Computed values

DFT (r2SCAN) gives vasilite (Pd$_{16}$S$_{7}$) a net spin moment of 0.00 μB/atom. DFT-PBE predicts that Pd1 Po2 Pt1 in P$\bar{3}$m1, No. 164 has an E$_{f}$ of -0.22 eV atom⁻¹. DFT (r2SCAN) gives Ga2 La1 Pd2 in I4/mmm, No. 139 a mean atomic volume of 19.7 Å³/atom. DFT (r2SCAN) predicts that Dy3CuSnSe7 in P63 has a mean atomic volume of 24.3 Å³/atom. r²SCAN+rVV10 gives Na2 S4 Sn1 Sr1 in Fmm2, No. 42 a net spin moment of 0.00 μB/atom. DFT (r2SCAN) gives Ca3GeSe2S2 in Cm a mass per unit volume of 3.49 g cm⁻³, an energy relative to the most stable decomposition products of 41 meV atom⁻¹ and a cohesive energy (E$_{coh}$) of 4.47 eV atom⁻¹. DFT (r2SCAN) gives O6 Pa1 Po1 Y1 in C2/m, No. 12 (remark: without LO-TO splitting) a maximum zone-center phonon frequency (no LO-TO splitting) of 628 1/cm. r²SCAN+rVV10 predicts that Ba4 K1 S12 Ta3 in P1, No. 1 has an E$_{f}$ of -1.75 eV atom⁻¹. As measured, InSe (phase not stated) has a band gap of 1.2 eV (direct, bulk). HSE06 with spin-orbit coupling predicts that indium(II) selenide (InSe) in P3m1, No. 156 has a HSE06+SOC band gap of 0.61 eV, a VBM spin splitting (HSE06) of 35 meV, a CBM spin splitting (HSE06) of 2 meV, a HSE06 conduction-band-edge Rashba constant of 0.24 eV Å, a HSE06 single-axis weight of the spin polarisation at the bottom of the conduction band of 50 % and an overall single-axis fraction of the CBM spin texture (HSE06) of 50 %. hybrid DFT (HSE06) predicts that In1 O6 Pb2 Sb1 in R3, No. 146 has a calculated direct band gap of 3.73 eV, a mass per unit volume of 9.00 g cm⁻³ and an energy relative to the most stable decomposition products of 72 meV atom⁻¹. Measurements on NaNH2 (Fddd) find a density of 1.39 g/cm³ (298 K). r²SCAN+rVV10 predicts that NaNH2 in Ama2 has a mass per unit volume of 1.86 g cm⁻³, an energy relative to the most stable decomposition products of 12 meV atom⁻¹ and a cohesive energy (E$_{coh}$) of 3.07 eV atom⁻¹. PBEsol, quasi-harmonic to first order gives LaRh in Pm-3m a direction-averaged linear CTE at room temperature from PBEsol of 10.7 ppm/K, a PBEsol mean coefficient of linear thermal expansion (CLTE) between 300 and 1000 K of 10.8 ppm/K, an average Grüneisen parameter at room temperature (PBEsol) of 1.65 and an α$_{V}$ B$_{T}$ (300 K, PBEsol) of 3.11 MPa/K. DFT-PBEsol gives Ge1 Li1 in P4/mmm, No. 123 an E$_{f}$ of -0.30 eV atom⁻¹. hybrid DFT (HSE06) predicts that HgBr in I4/mmm has a calculated E$_{gap}$ of 2.63 eV. DFT (r2SCAN) predicts that La1 S1 Y1 in P4/nmm, No. 129 has a highest magnetic moment on any atom of 0.18 Bohr magnetons, a volume magnetization μ$_{0M}$ of 0.07 T, an unsigned degree of spin polarisation at E$_{F}$ of 18 % and an energetic preference for ferromagnetism over the lowest-lying alternative ordering of 23 meV per magnetic atom. hybrid DFT (HSE06) predicts that As1 Te3 Tl3 in P1, No. 1 has a calculated E$_{gap}$ of 0.75 eV. DFT (r2SCAN) gives Eu1 Os4 Sb12 in Im$\bar{3}$, No. 204 an E$_{f}$ of -0.21 eV atom⁻¹. hybrid DFT (HSE06) gives palladium diarsenide (PdAs$_{2}$) in C2/c, No. 15 a calculated direct band gap of 0.91 eV. r²SCAN+rVV10 predicts that ordered BaGe$_{2.5}$Si$_{1.5}$O$_{9}$ in P$\bar{6}$, No. 174 has a mass per unit volume of 4.47 g cm⁻³, an energy relative to the most stable decomposition products of 16 meV atom⁻¹ and a cohesive energy (E$_{coh}$) of 5.75 eV atom⁻¹. AMSET (r²SCAN's bands fitted to HSE06's, with spin-orbit coupling) gives TeO2 in P21/c (temperature: 300, bands: hse06, carriers: holes, doping: 19) an AMSET-predicted Seebeck coefficient α at n$_{h}$ = 10¹⁹ cm⁻³ and T = 300 K of 281 uV/K, a p-type PF_max (AMSET, 300 K) of 6.7 μW/(cm K²) and a figure of merit zT at room temperature and optimal hole doping, using an assumed value of κ$_{l}$ of 0.14. DFT (r2SCAN) gives Nb3Os in Fm-3m an E$_{f}$ of -0.29 eV atom⁻¹. DFT (r2SCAN) predicts that Al2 Ca1 Pd2 in I4/mmm, No. 139 has a mean atomic volume of 18.9 Å³/atom. an independent-particle absorption spectrum (r²SCAN, shifted to HSE06's gap) gives cubic perovskite cesium trifluorostannate a birefringence at 589 nm of 0.000, a refractive index at a wavelength of 589 nm of 2.02 and a calculated absorption onset relative to the band gap of 0.01 eV. DFT (r2SCAN) gives lutetium carbodiimide (Lu$_{2}$(CN$_{2}$)$_{3}$) in R32, No. 155 an ε$_{s}$ of 8.5. r²SCAN+rVV10 predicts that Si1 Te1 Th1 in P4/nmm, No. 129 has a mean atomic volume of 26.8 Å³/atom. derived from G0W0@r²SCAN predicts that K2 P3 in Fmmm, No. 69 has a calculated absolute deviation of the G₀W₀ quasiparticle gap from 2.3 eV of 0.36 eV. DFT (r2SCAN) predicts that GaAl4 in R-3m has a mass per unit volume of 3.64 g cm⁻³, a cohesive energy (E$_{coh}$) of 3.41 eV atom⁻¹ and a total DOS at the Fermi energy of 0.386 per eV per atom. Boltzmann equation in PET-MAD, on a structure that the potential relaxed and DFT didn't predicts that Cu1 S3 Sn1 Tl1 in P$\bar{3}$1m, No. 162 (temperature: 300) has a mean lattice thermal conductivity κ$_{L}$ at room temperature (BTE, machine learning potential) of 0.97 W m⁻¹ K⁻¹, a largest eigenvalue of the κ$_{l}$ tensor at room temperature (MLIP + BTE) of 1.19 W m⁻¹ K⁻¹, a smallest eigenvalue of κ$_{lat}$ (ML potential, phonon BTE, T = 300 K) of 0.54 W m⁻¹ K⁻¹, a ratio of maximum to minimum directional lattice thermal conductivity at room temperature from the Boltzmann transport equation with a machine learning interatomic potential of 2.23, a directionally averaged lattice thermal conductivity κ$_{L}$ of the isotopically pure crystal at room temperature from the phonon BTE with an ML potential of 0.99 W m⁻¹ K⁻¹ and a MLIP-BTE average phonon linewidth normalized by frequency at room temperature of 4.2 %. r²SCAN+rVV10 gives As3 Ba2 Cd2 in C2/m, No. 12 an E$_{f}$ of -0.97 eV atom⁻¹. r²SCAN+rVV10, from the Fermi surface gives Sr7Tl6Br2 in Cmmm a direction-averaged plasma frequency of 4.08 eV. DFT (r2SCAN) predicts that TlTiSbO6 in P312 (remark: without LO-TO splitting) has a maximum zone-center phonon frequency (no LO-TO splitting) of 663 1/cm. r²SCAN+rVV10, from the optical spectrum gives BaMg4Hg5 in P4/mmm a plasma frequency of the Drude term of 6.29 eV.